Computed values

3-atom Cu cluster on β-Si₃N₄(101̄0) with 4.5 NH₂ and 4.5 NH per nm², most favorable stacked or standing-up configuration by r2SCAN+rVV10 → closest Cu···Cu contact within the cluster 2.25 angstrom, d_min to surface N 1.96 angstrom, Σq_Bader over the cluster atoms -0.06 e, net Hirshfeld spin moment of the cluster 0.7 μB, metal–support adhesion energy of the whole cluster, with the free cluster held in its adsorbed shape (positive if bound) 2.96 eV
a 3-atom Cu cluster on monolayer MoS2, lowest heaped or upright form by r2SCAN+rVV10 → closest Cu···Cu contact within the cluster 2.30 angstrom, d_min to surface S 2.21 angstrom, Σq_Bader over the cluster atoms 0.63 e, net Hirshfeld spin moment of the cluster 0.1 μB, metal–support adhesion energy of the whole cluster, with the free cluster held in its adsorbed shape (positive if bound) 2.80 eV